[GGA-PBEsol] Hf2NiCu3AlGa (P3m1, #156), under an applied pressure of 7.5 GPa: cell volume per atom = 14 Å³ per atom
[r2SCAN+rVV10] Rb2Ge2Se5 (P2_1/c, #14), in the K2Ge2Se5 lattice (remark: doubtful): conduction-band effective mass = 0.45 m₀
[r2SCAN+rVV10] TiSn2Pt2Te10 (P3m1, #156): cell volume per atom = 29 Å³ per atom
[PBEsol+DMFT] YCo2Sb2 (I4/mmm): calculated energy gap = 0.0 eV
[MACE-MPA-0 (machine-learned potential)] Cs3GeSb3 (Cm, #8): B0 = 15 GPa
[AM05] RbKZnSe (F-43m, #216), in the RbKZnTe lattice: calculated lowest direct band-gap energy E_dir = 1.660 eV
[v2-sregTM] Fe2Cu4Al5In3 (C2): magnetization M = 0.2 μB/atom
[HSE] CeAg3Sb2 (P-3m1, #164): calculated energy gap = 0.0 eV
[EAM (force field)] CoNi4Cu2 (C2/m, #12): cell volume per atom = 11 Å³ per atom
[HSE] AuAg2Te2 (C2/m): density of states within about 0.2 eV of the Fermi energy = 0.122 states/eV per atom
[r²SCAN] Ta3NbCo8Ga4 (Pm-3m), no spin: density of states within about 0.4 eV of the Fermi energy = 1.032 states/eV per atom
[mBEEF] HfZrV6Ge4 (Amm2), +2.4% biaxial strain in the (001) plane (remark: doubtful: the average over energy may be far from the value at the Fermi level itself, and can even change the other way): density of states within about 0.4 eV of the Fermi energy = 0.534 states/eV per atom
[r²SCAN] YCo2NiGa4 (R-3m): cell volume per atom = 15 Å³ per atom
[GGA-PBEsol] FeH3 (Pm-3m, #221) (remark: doubtful: differences from other cells or methods may come from unequal k-meshes, smearings or other settings): maximum local spin moment = 0.556 Bohr magnetons
[PBEsol+DMFT] Pd4CuAg (C2/m, #12), in the Pd4CuIn lattice: calculated energy gap = 0.0 eV
[r²SCAN] Hf3InP (Cmcm, #63), ε_[010] = +2.4%, uniaxial: maximum first-shell Hf–neighbour separation r_max = 2.512 angstrom